[TASK] O dangling bond (backed by one Si) with added CH3 near the interface of SiO2 on the polar faces of 4H-SiC, 3.3 Å from interface 1 on the amorphous SiO₂ side, Si-face (0001) 4H-SiC/SiO₂ interface (remark: one site in one model; a metastable level in HSE06; a lower structure may be missing; the carrier is trapped on other atoms nearby; the same calculation in HSE06 missed its lab check): Fermi level above the 4H-SiC VBM at which charge states +2 and +1 have equal formation energy = 0.66 eV